Computed values

* XeF2 on clean monoclinic HfO2(001), coverage 0.95 × 10¹⁴ cm⁻², molecular state: r2SCAN+rVV10 (remark: the surface is metastable, as it has a lower form; at best metastable, as a reacted form is lower in r2SCAN+rVV10) shortest bond from adsorbate F to surface Hf 2.22 Å, maximum change in Xe–F bond length upon adsorption 0.115 Å